Calculated properties

## rutile SnO₂ (P4₂/mnm), Ni_Sn, lowest-energy configuration for each charge state
r²SCAN results
remark: the spin is unsure; not checked against measurements
double acceptor level (1−/2−) above Ev: 1.53 eV
pressure coefficient of ε(-1/-2) − EV: 31 meV/GPa
pressure coefficient of EC − ε(-1/-2): 23 meV/GPa

## zinc-blende GaP (F-43m), Pt on Ga's site
HSE results
remark: spin-orbit coupling matters here, and is left out; less sure for a partly filled d or f shell
donor level (1+/0) above Ev: 0.49 eV
donor level (1+/0) below Ec: 1.77 eV
acceptor level (0/1−) above Ev: 0.83 eV
acceptor level (0/1−) below Ec: 1.43 eV
double acceptor level (1−/2−) above Ev: 1.57 eV
double acceptor level (1−/2−) below Ec: 0.69 eV

## free-standing 2H-WS₂ monolayer with an adsorbed Ga atom
rev-vdW-DF2 results
remark: a shallow level, mostly set by the cell's size; depends on the cell's size; such values missed their lab check
donor level (1+/0) above Ev: 1.38 eV
donor level (1+/0) below Ec: 0.48 eV
(+1/0) charge transition level relative to the vacuum level: -4.55 eV

## Pt on S's site in free-standing monolayer 1T-HfS2
rev-vdW-DF2 results
remark: the same atoms are lower as another defect; an unsure charge correction; such values missed their lab check
transition level (2+/0) above Ev: -0.44 eV
transition level (2+/0) below Ec: 1.66 eV
(+2/0) charge transition level relative to the vacuum level: -6.96 eV

## ordered Mg₀.₁₂₅Zn₀.₈₇₅Se (F4̄3m), Au_Zn, ordered compound, not a random alloy, Wyckoff site 4b, 4 × Se at d_avg = 2.47 Å
DD-RSH-CAM results
remark: spin-orbit coupling matters here, and is left out; a charge may not be stable; less sure for a partly filled d or f shell; this method missed its lab check
donor level (1+/0) above Ev: 0.36 eV
donor level (1+/0) below Ec: 2.84 eV
acceptor level (0/1−) above Ev: 1.11 eV
acceptor level (0/1−) below Ec: 2.09 eV

## wurtzite BeO, Bi_Be
r²SCAN with HSE06 band edges results
remark: spin-orbit coupling matters here, and is left out; an unsure finite-size correction; the host's gap may be too narrow
triple donor level (3+/2+) above Ev: 1.03 eV
triple donor level (3+/2+) below Ec: 8.53 eV
double donor level (2+/1+) above Ev: 1.98 eV
double donor level (2+/1+) below Ec: 7.58 eV
triple acceptor level (2−/3−) above Ev: 8.08 eV
triple acceptor level (2−/3−) below Ec: 1.49 eV

## beta-Ga₂O₃ (C2/m), Zr_Ga–V_O, CN(Ga site) = 6 O at 2.00 Å on average, CN(O site) = 3 Ga at 1.87 Å on average, total moment 0 μ_B in the +1 charge state and 1 μ_B in the 0 charge state
r²SCAN results
remark: the pair isn't bound at some charges; one charge would lose its carrier to a band; this method missed its lab check
donor level (1+/0) above Ev: 3.12 eV
donor level (1+/0) below Ec: -0.10 eV

## ordered In₀.₂₅Al₀.₇₅As (P4̄3m), Pdᵢ, chemically ordered alloy
G0W0 from r²SCAN + r²SCAN relaxation energies results
remark: a lower state may be missing; less sure for a partly filled d or f shell; not converged with the cell's size; not checked against measurements
donor level (1+/0) above Ev: 0.16 eV

## corundum (Al₂O₃), C_Al, net magnetization 0 μB (q = -1), 1 μB (q = -2), metastable geometry for q = -1
HISS results
remark: it has rearranged away from the named sites; one charge is never the lowest (negative U); this method missed its lab check
double acceptor level (1−/2−) above Ev: 6.40 eV
double acceptor level (1−/2−) below Ec: 3.04 eV

## β-Si₃N₄, Mg_Si–Si_N, at the N site with 3 Si neighbors (average distance 1.74 Å), spin moment 1 μB in the -2 charge state and 0 μB in the -3 charge state
r²SCAN results
remark: the pair isn't bound at some charges; this method missed its lab check
triple acceptor level (2−/3−) above Ev: 3.69 eV
triple acceptor level (2−/3−) below Ec: 1.30 eV

## h-BN (P6₃/mmc), V_N, M_tot = 1 μ_B at q = 0, M_tot = 0 μ_B at q = -1
HSE results
acceptor level (0/1−) above Ev: 4.28 eV
acceptor level (0/1−) below Ec: 1.26 eV

## In adatom on freestanding monolayer 1T-ZrS₂
r²SCAN+rVV10 + SOC results
remark: such values missed their lab check
double donor level (2+/1+) above Ev: -0.47 eV
double donor level (2+/1+) below Ec: 1.97 eV
(+2/+1) charge transition level relative to the vacuum level: -7.23 eV

## tetragonal SrTiO3 (I4/mcm), Re on Ti's site, net spin 2 μB at charge +1 and 3 μB at charge 0
r²SCAN results
remark: depends on the cell's size; may include a distortion of the host itself; this method missed its lab check
donor level (1+/0) above Ev: 1.85 eV
donor level (1+/0) below Ec: 0.45 eV

## ordered Hf₀.₅Zr₀.₅O₂ (Pc), Al_Zr–F_O, ordered alloy, ground-state structure in each charge state
r²SCAN results
remark: one charge would lose its carrier to a band; not checked against measurements
double acceptor level (1−/2−) above Ev: 4.64 eV
pressure coefficient of ε(-1/-2) − EV: 17 meV/GPa
pressure coefficient of EC − ε(-1/-2): -4 meV/GPa

## argutite (GeO₂), Arᵢ
DD-RSH-CAM results
remark: the carriers may be the host's own; a lower state may be missing; the guest may have taken a host atom's site; the host's gap may be too wide; this method missed its lab check
transition level (2+/0) above Ev: 3.35 eV
transition level (2+/0) below Ec: 1.84 eV

## 4H-SiC (P63mc), Si on C's site next to interstitial O, on the quasi-cubic site of C, net spin 1 μB at charge +3 and 0 μB at charge +2
DD-r²SCAN results
remark: one charge is never the lowest (negative U)
triple donor level (3+/2+) above Ev: 0.26 eV
triple donor level (3+/2+) below Ec: 3.25 eV